Ti8ZnSb2 in P-1, neutral titanium vacancy defect (site 2 of 4), pure-element reservoirs, 33-atom supercell by DFT-PBEsol (remark: doubtful: it relaxed to a cell whose proportions differ from the given one's by over 8%) → formation energy 1.75 eV
BaLaAu2Zn2 in P-3m1, gallium on the zinc site, 1 out of 8 by PET-MAD-S 1.6 (machine-learned potential) → substitution energy -0.50 eV